Calculations on a C dopant on an O site adjacent to a Mg dopant on a Hf site (C_{O}–Mg_{Hf}) in monoclinic hafnium oxide (charge -1, spin 1/2, on the O site with 3 Hf at a mean 2.08 Å, about C1 symmetry, nucleus: O with 4 Hf at 2.15 to 2.22 Å, 2.65 Å from the atom with the most spin) with r2SCAN on HSE06 geometries (remark: this charge is never the stable one; in a test radical the isotropic part was over 25% off the all-electron value) yield a ¹⁷O Fermi contact term of -16.9 MHz and a ¹⁷O dipolar hyperfine coupling T (A∥ = a_iso + 2T) of -5.27 MHz.